First-principles data

vdW-DF-cx run on monoclinic PtHfS4 [P2/m, No. 10] finished: calculated smallest direct gap = 0.841 eV